First-principles data

| Crystal | Symmetry | Case | Method | Remark | Result |
|---|---|---|---|---|---|
| CaYSbS | R3m | - | r2SCAN meta-GGA | - | DOS near EF (about ±0.2 eV) 0.044 states/eV per atom |
| intermetallic Pd5Sn | C2/m, #12 | - | HSE06 hybrid DFT | - | atomic volume 16 Å3/atom |
| HgSc2Se2Te2 | C2, #5 | +3% biaxial strain parallel to (001), zero out-of-plane strain | DFT (PBEsol) | - | E(ε) − E(0) 8.655 meV/atom; mean biaxial stress (tension positive) 1.351 GPa |
| intermetallic ScRhNi2 | P4/mmm, #123 | - | SevenNet-0 (machine-learned potential) | - | bulk modulus K 171 GPa |
| intermetallic NbPt4 | I4/m, #87 | - | HSE06 hybrid DFT | - | lowest q = 0 optical phonon frequency ν_opt (minus sign if imaginary) 95.05 1/cm |
| intermetallic Ba2Ag2Al | Immm, #71 | at the lattice parameters of Sr2Ag2Al | DFT (PBEsol) | - | DOS near EF (about ±0.2 eV) 0.639 states/eV per atom |
| copper aluminum bromide CuAlBr4 | I-4, #82 | at the lattice parameters of CuAlCl4 | r2SCAN meta-GGA | without LO-TO splitting | highest optical phonon frequency at Γ 406 1/cm |
| Ti2MoAl3 | Cmmm | - | r2SCAN meta-GGA | - | DOS near EF (about ±0.2 eV) 0.664 states/eV per atom; Drude ħω_p (rms average over x, y and z) 4.609 eV; orientation-averaged ρλ product 10.54 10⁻¹⁶ Ω m² |